We ran r2SCAN+rVV10 on C6H3N3O9 in P21 and found that its minimum H–O interatomic distance is 1.00 angstrom, its minimum O–N interatomic distance is 1.22 angstrom, its minimum C–O interatomic distance is 1.30 angstrom and its closest C–C contact distance is 1.39 angstrom.